hydroxylated β-Ga2O3(010) surface with 5.8 terminal and 5.8 bridging OH groups per nm², C atom (in C2F3O2; bonded to 2 O and C) of the adsorbed product of the step OH* + CF3COOH → O2CCF3* + H2O, adsorption density 0.73 nm⁻²
functional: PBEsol ΔSCF on r²SCAN+rVV10 geometries
remark: not checked against measurements; the product may have lower forms; less sure, as electrons probably drifted into a level that the hole pulls down
core-level C 1s binding-energy shift (relative to C bonded to 2 O and C in gaseous CF3COOH): -2.28 eV

bulk CuBr (F-43m), etch reaction CuBr(s) + HCl(g) → CuCl(g) + HBr(g)
functional: ωB97M-V//r²SCAN+rVV10
remark: only r2SCAN+rVV10 has a lab check's verdict
overall reaction energy per atom removed: 2.61 eV

reaction Ir(MeCp)(chd)* + O* → Ir(cyclo[CH2CHCHCHCHCH])(MeCp)* + OH* on Ir(100), chd: 1,3-cyclohexadiene
functional: harmonic transition-state theory on rev-vdW-DF2
remark: this method missed its lab check on barriers; a bond is so stretched that an adsorbate may be little more than its pieces; an adsorbate's ring lies on the surface, and has nearly left its metal; DFT didn't follow the whole path
log10 of the backward rate constant in s⁻¹ (300 °C, per site at unit coverages): -2.8

cubic SiC (F-43m), S on C's site at the C core of the 30° Shockley partial, Burgers vector 1/6⟨112⟩, line along ⟨110⟩, glide plane (111), core structure: glide set, with its core atoms paired along the line, one defect per 12.3 Å of line
functional: r2SCAN meta-GGA
remark: not checked against measurements
transition level above the bulk valence band (+1/0, at the core): 0.94 eV

amorphous indium gallium zinc oxide with an atomic ratio of In:Ga:Zn = 2:3:1, O atom (neighbours Ga at 1.80 Å (which has 4 O), Ga at 1.92 Å (4 O), In at 2.21 Å (6 O); 3.4 Å from the defect) at an O vacancy holding one H (charge +1; as H on metal; the missing O was bonded to 1 In and 2 Ga; nearest metals Ga at 1.6 Å, In at 2.5 Å, Ga at 2.8 Å, Ga at 2.8 Å and In at 3.2 Å)
functional: HSE06 on r²SCAN geometries
remark: such values missed their lab check; a learned potential made the glass; includes a lasting rearrangement of the glass; the sign means little, as η is near 1
quadrupole coupling C_Q of ¹⁷O: 6.10 MHz
field-gradient asymmetry η: 0.96

MgO (Fm-3m), Hg on Mg's site, charge +2, spin 1, about Oh symmetry, nucleus: Mg with 6 O at 2.03 to 2.13 Å, 4.29 Å from the atom with the most spin, mean of 6 alike
functional: r²SCAN on HSE06 geometries
remark: the isotropic part lacks core polarization
isotropic ²⁵Mg hyperfine coupling a: -0.14 MHz
axial ²⁵Mg hyperfine coupling b (A∥ = a + 2b): -0.26 MHz

gaseous P(NEt2)2(OH), name: bis(diethylamino)(hydroxy)phosphine
functional: B2GP-PLYP-D3(BJ)//ωB97X-D3(BJ)
remark: not checked against measurements
vertical ionization energy: 7.30 eV
adiabatic ionization energy: 6.89 eV

Hf in place of one N atom in the top plane of the TiN(100) surface, Hf relaxes off the site
functional: BEEF-vdW on rescaled rev-vdW-DF2 geometries
remark: the same calculation in rev-vdW-DF2 missed its lab check on pure metals; metastable, as the impurity lies lower away from the site
substitution energy (Hf taken from solid Hf, N returned to gaseous NH3 minus 3/2 H2): 5.04 eV
segregation energy (from the like site 4.3 Å deep, negative if this site is favored): -5.83 eV

amorphous Al2O3 on bixbyite In2O3(001), O atom (bonded to 1 H at 0.98 Å, 1 Fe at 2.18 Å and 2 In at 2.32 to 2.37 Å; bonded to the added H and Fe; 4.5 Å into the bixbyite In2O3 from the interface) at Fe on In's site with added H (charge +1; spin moment 5 μB; 3.8 Å into the bixbyite In2O3 from the interface) in a stack
functional: HSE06 ΔSCF
remark: atoms' shifts narrowly missed their lab check; one small model of the interface; the mean of any spin-split line
core-level O 1s binding-energy shift (relative to the same atom without the defect): 1.99 eV

gaseous In(OSiH3), name: (siloxo)indium
functional: binary-encounter-Bethe (BEB) theory on G0W0 levels//ωB97X-D3(BJ)
remark: not checked against measurements
electron-impact ionization rate coefficient (Maxwellian electrons, kT = 2 eV): 3.4e-16 m³/s
electron-impact ionization rate coefficient (Maxwellian electrons, kT = 3 eV): 2.6e-15 m³/s
electron-impact ionization rate coefficient (Maxwellian electrons, kT = 5 eV): 1.6e-14 m³/s
electron-impact ionization rate coefficient (Maxwellian electrons, kT = 10 eV): 7.8e-14 m³/s

substitutional Cu on the Ni site at the NiAl(110)/Ru(0001) coincidence interface, one solute atom per 0.93 nm², with Ru strained -0.2% and -2.2% to fit a 8:15 surface-cell match at 30° rotation
functional: RPBE
remark: the same calculation in r2SCAN missed its lab check; an idealized interface, with no sites tried inside the Ru; the conductor would break within itself first
Rice-Wang change in the work of separation per solute atom (negative if embrittling) (solute on the Ru fracture surface): 1.04 eV

monoclinic ZrO2 (P21/c), Bi on Zr's site, charge 0, spin 1/2, about C1 symmetry, nucleus: O with 2 Zr at 2.05 to 2.14 Å and 1 Bi at 2.13 Å, 2.13 Å from the atom with the most spin
functional: r²SCAN on HSE06 geometries
remark: this charge is never the stable one
quadrupole coupling eQVzz/h of ¹⁷O: -3.93 MHz
net spin on the atom (in its Voronoi cell): 0.104 electrons